Calculated properties

- Si(001)-(2×1) surface covered with adsorbed chlorine, band of the Ge-Si stretch of Si bonded to three Cl and Ge (mixed with the skeletal bend at Si bonded to three Cl and Ge; symmetric Si-Cl stretch of Cl bonded to Si; one mode per cell) at the reacting site after the step SiCl2(g) + Cl* → SiCl3* (at a surface Ge atom next to Ge), 2.4 nm² surface cell: r²SCAN+rVV10 (remark: the product may have lower forms) mean length of the stretching bonds 2.389 Å, Cartesian force constant between the bond's two atoms (along the bond) 8.5 eV/Å², share of the named motion in the band 42 %
- SiO2(101) (α-cristobalite, 4.9 single silanols/nm²), band of the Si-O stretch of OH bonded to Si (mixed with the motion of the slab's own bonds; the 3rd highest in wavenumber of 3 such; one mode per cell) at the reacting site after the step O-H* + Si(nPr)(OMe)3 → O-Si(nPr)(OMe)2* + MeOH, 1.6 nm² surface cell: DFT (PBEsol) (remark: the product may have lower forms) mean length of the stretching bonds 1.641 Å
- β-Si3N4(0001) with 6.0 NH2/nm² and 6.0 NH/nm², band of the C-H stretch of CH3 bonded to N (the highest in wavenumber of 3 such; one mode per cell) at the reacting site after the step N-H* + SiMe2(NMe2)2 → N-SiMe(NMe2)2* + CH4, 1.5 nm² surface cell: DFT (PBEsol) (remark: the product may have lower forms) mean length of the stretching bonds 1.101 Å